Calculated properties

keithconnite (Pd20Te7), Pd-site Mn (site 3 of 4), 1 out of 20; DFT (PBEsol); substitution energy: 0.6 eV
tetragonal Ca-Mg-Pt-Al compound CaMgPt2Al (space group I-4m2); PET-OMat-S (machine-learned potential); bulk modulus: 87 GPa
Cr-Ru compound Cr4Ru, (100) surface slab, ~10 Å slab cut parallel to {210} of the cubic parent structure, with Ta occupying the outermost Cr sites; DFT (PBEsol); magnetic moment per atom: 0.0 Bohr magnetons per atom
Fe2ZnAl (space group I-4m2), (100) surface, 3.6 Å film; vdW-DF2; DOS within ~0.2 eV of E_F: 0.812 states/eV per atom; maximum spin magnetic moment on a single atom: 2.220 Bohr magnetons